First-principles data

Crystal	Symmetry	Case	Functional	Result
VIr3	Pm-3m, #221	Pd_Ir, sublattice concentration 1/24	r²SCAN	density of states within about 0.4 eV of the Fermi level 0.609 states/eV per atom
PtCo2CuRuAl5	Cm, #8	-	r²SCAN	density of states within about 0.4 eV of the Fermi level 0.577 states/eV per atom; energy of mixing from PtCo2Cu2Al5 and PtCo2Ru2Al5 in the C2/m structure -1.757 meV/atom
V3Cr4	R3m, #160	Mn_V (site 1 of 3), sublattice concentration 1/12	HSE06	density of states within about 0.4 eV of the Fermi level 0.501 states/eV per atom
RhAl3	P63/mmc	Si substituting for Al (3-fold site), 1 in 24	HSE06	density of states within about 0.4 eV of the Fermi level 0.193 states/eV per atom
Hf3Ir5B2	P4/mbm, #127	Co_Ir (4-fold site), sublattice concentration 1/20	TM	density of states within about 0.4 eV of the Fermi level 0.321 states/eV per atom
TaMoC2	P-3m1	B substituting for C, 1 in 18	rMS-RPBEl	density of states within about 0.4 eV of the Fermi level 0.587 states/eV per atom
Sc2CuGe2	C2/m, #12	Mn_Sc (15-fold site), sublattice concentration 1/12	HISS	density of states within about 0.4 eV of the Fermi level 0.324 states/eV per atom; spin polarisation near the Fermi level -0.63 %; net spin moment of the cell 1.456 μB; largest spin moment on one atom 4.443 μB
AuSn5Sb4	I4/mmm	neutral Sn interstitial, 30-atom cell	vdW-DF2	density of states within about 0.4 eV of the Fermi level 0.486 states/eV per atom
Ag8P	I4/mmm, #139	H_i^{0}, simulation box of 27 atoms	MS1	density of states within about 0.4 eV of the Fermi level 0.287 states/eV per atom
Zr3Pd4Ge2Si2	C2/m	-	vdW-DF3-opt2	density of states within about 0.4 eV of the Fermi level 0.383 states/eV per atom
Ta2PdSe6	C2/m, #12	V_Ta^{0}, simulation box of 27 atoms	TM	density of states within about 0.4 eV of the Fermi level 0.262 states/eV per atom
Y5Sc3	P4mm, #99	Y_i^{0}, simulation box of 32 atoms	HSE06	density of states within about 0.4 eV of the Fermi level 1.261 states/eV per atom